1. MgZnSe$_2$ (space group P3m1, #156): r2SCAN+rVV10 m$_h$* (ab plane) 0.99 m0, m$_h$* (∥ c) 2.4 m0
2. Rh$_5$IrPd$_2$ (space group I4/mmm, #139): r²SCAN N(E$_F$) 1.28 per eV per atom
3. LiNbO3-type ZnSnO$_3$: GW (G0W0@r2SCAN) calculated band-gap energy 3.57 eV; vs experimental value: band gap = 3.4 eV
4. Ba$_2$CaV$_2$O$_8$ (space group R-3m, #166): r²SCAN electron effective mass for density of states calculations 4.8 m0, N$_c$ at room temperature 2.7e+20 cm⁻³, energy separation between the two lowest conduction bands 0.22 eV, hole eff. mass 4.0 m0, density-of-states mass m$_d$* for holes 8.9 m0, effective density of states in the valence band at room temperature 6.7e+20 cm⁻³